DFT results

FeNiSb4 (P2/m, No. 10) by r²SCAN => dNN(Fe–Sb) 2.54 angstrom, dNN(Ni–Sb) 2.57 angstrom
V2O3F3 (P1, No. 1) by r2SCAN+U (remark: Some of its fitted couplings may be false, so none of these values can be relied on) => Weiss temperature -10 K